Calculated properties

r2SCAN meta-GGA predicts that the (11-24) facet of platinum telluride PtTe (space group #194) has an E_vac − EF of 4.81 eV. r2SCAN meta-GGA gives LiMgCdAlO4 (space group #7) a net magnetization of 0.00 μB/atom. r2SCAN meta-GGA gives the Fe-V-Al compound Fe2VAl (space group #164) a ρ of 6.94 g/cm^3, a formation energy with respect to competing phases of 33 meV/atom and an energy of cohesion of 4.63 eV per atom. r2SCAN, against HSE06's band edges predicts that Be on Al's site in ScIn5GaAl5TeS17 (space group P1) has a depth of the deepest CTL from the closest band edge of 0.60 eV and a dopant acceptor ionization energy EA − EV of 0.60 eV. r2SCAN+rVV10 predicts that ordered In0.5Ga0.5I2 (space group #52) has a B0 of 13 GPa. vdW-DF-cx gives the strontium bismuth oxide Sr3Bi4O13 (space group #160) (remark: the magnetic order is undecided) a largest atom-resolved magnetic moment of 0.21 μ_B, a μ_0M_s of 0.01 T, a magnitude of the spin polarisation of the Fermi-level density of states of 86 % and an energy of the lowest non-ferromagnetic order relative to the ferromagnetic state of 1 meV per magnetic atom. derived from HSE06, and from the study of self-trapping (r2SCAN, with the carrier's self-interaction removed), with any spin-orbit correction gives the sodium tantalum tungsten oxide NaTaWO6 (space group #9) a calculated self-trapped electron level above the VBM (any SOC correction included in the gap) of 1.46 eV. r2SCAN meta-GGA predicts that Sc3GeSi4 (space group Amm2) has a B0 of 95 GPa. r2SCAN meta-GGA gives the neutral oxygen vacancy in silver ruthenium oxide Ag8Ru8O27 (space group #160) a ΔM_tot per vacancy of 2.09 μ_B. r2SCAN+rVV10 gives NiHfF7 (space group P21) an average volume per atom of 11.7 Å³/atom. r2SCAN+rVV10 gives the barium ruthenium antimonide BaRu2Sb2 (space group #129) a ΔEf of -0.41 eV per atom. r2SCAN meta-GGA gives C-type Nd2O3 (110) (remark: on (110), C next to Nd, H to Nd and O) a ΔE‡_diss from CH4(g) (r²SCAN) of 0.17 eV, a ΔE‡_diss(CH4*, r²SCAN) of 0.53 eV and an ETS for CH4 dissociation in r2SCAN of 0.17 eV.